We ran HSE06 hybrid DFT on Cd3Hg2S3Te2 (space group I-4m2) (+1.2% uniaxial strain along [001]) and found that its calculated lowest direct bandgap is 0.682 eV, its energy difference ΔE with respect to the unstrained lattice is 0.318 meV per atom and its axial stress under uniaxial loading (tensile positive) is 0.322 GPa.
We ran GW (G0W0@HSE06) on SnGeO4 (space group I-4) and found that its calculated lowest direct bandgap is 6.464 eV and its median ħω of optical transitions is 13.11 eV.
When C10HgMn2O10 (space group P-1, No. 2) ((010) biaxial strain, ε = +1.5%) is calculated with SCAN+rVV10, the calculated lowest direct bandgap is 3.117 eV.
We ran HSE06@PBE on NbHfPbNaO6 (space group F-43m, No. 216) and found that its calculated lowest direct bandgap is 4.525 eV.